Calculated properties

| crystal | space group | system | method | migration barrier for interstitial Cu along the easiest path, by a learned potential [eV] |
|---|---|---|---|---|
| SnCrFeNiO6 | R3 | ion: Cu, by: interstitial, directions: 1 | a learned potential (on structures that it relaxed and DFT didn't) | 1.84 |
| Ni3P2O8 | Cmce | ion: Cu, by: interstitial, directions: 1 | a learned potential (on structures that it relaxed and DFT didn't) | 1.68 |
| trirutile Al2TeO6 | - | ion: Cu, by: interstitial, directions: 1 | a learned potential (on structures that it relaxed and DFT didn't) | 1.25 |
| lanthanum aluminum titanium oxide (La5Al3Ti3O18) | C2/m | ion: Cu, by: interstitial, directions: 1 | a learned potential (on structures that it relaxed and DFT didn't) | 5.38 |
| nickel tin oxide (NiSnO3) | R-3 | ion: Cu, by: interstitial, directions: 1 | a learned potential (on structures that it relaxed and DFT didn't) | 1.77 |
| Mg2Sc2Sn2O9 | P-3c1 | ion: Cu, by: interstitial, directions: 1 | a learned potential (on structures that it relaxed and DFT didn't) | 1.78 |
| dysprosium tantalum oxide (DyTaO4) | P2/c | ion: Cu, by: interstitial, directions: 1 | a learned potential (on structures that it relaxed and DFT didn't) | 0.63 |
| Zn6Ga10Ge9N26 | P3 | ion: Cu, by: interstitial, directions: 1 | a learned potential (on structures that it relaxed and DFT didn't) | 5.12 |
| sarcopside-type Mg3P2O8 | - | ion: Cu, by: interstitial, directions: 1 | a learned potential (on structures that it relaxed and DFT didn't) | 2.23 |
| FeIn2GaO6 | R3 | ion: Cu, by: interstitial, directions: 1 | a learned potential (on structures that it relaxed and DFT didn't) | 1.54 |